Crystal, System, Functional, Remark, Result
"InGaZnO4 (amorphous, low density, 5.53 g/cm³)", "O atom (bonded to 1 Ga and 2 Zn; 2.67 Å from the defect) at an O vacancy holding one H (charge -1; as H on metal; the missing O was bonded to 2 In and 1 Zn; nearest metals Zn at 1.7 Å, In at 1.7 Å, In at 2.3 Å, Zn at 3.2 Å and In at 3.3 Å)", HSE06 on r²SCAN geometries, "such values missed their lab check; a learned potential made the glass; metals trap two of the electrons, and in HSE06 such forms are almost never as stable as charge +1", C_Q (e²qQ/h) of ¹⁷O 5.14 MHz
"In-Ga-Zn oxide (amorphous, 3:1:2 metal atomic ratio)", "O atom (bonded to 2 In and 2 Zn; 2.71 Å from the defect) at an O vacancy holding one H (charge +1; as H on metal; the missing O was bonded to 2 In, 1 Ga and 1 Zn; nearest metals Zn at 1.8 Å, In at 2.0 Å, In at 2.1 Å, Ga at 2.8 Å and Ga at 3.5 Å)", LAK on r²SCAN geometries, such values missed their lab check; a learned potential made the glass, C_Q (e²qQ/h) of ¹⁷O 1.85 MHz
"In-Ga-Zn oxide (amorphous, 4:1:1 metal atomic ratio)", "O atom (bonded to 2 In and 2 Ga; 3.66 Å from the defect) at an O vacancy holding one H (charge +1; as H on metal; the missing O was bonded to 2 In, 1 Ga and 1 Zn; nearest metals Ga at 2.0 Å, Zn at 2.2 Å, In at 2.4 Å, In at 2.6 Å and In at 2.8 Å)", r²SCAN, such values missed their lab check; a learned potential made the glass, C_Q (e²qQ/h) of ¹⁷O 2.74 MHz; asymmetry parameter η of the electric field gradient tensor 0.29
"In-Ga-Zn oxide (amorphous, 2:1:1 metal atomic ratio)", "O atom (bonded to 2 In and 2 Zn at 2.00 to 2.18 Å), quenched sample no. 5, free of defects", LAK on r²SCAN geometries, such values missed their lab check; a learned potential made the glass, C_Q (e²qQ/h) of ¹⁷O -2.53 MHz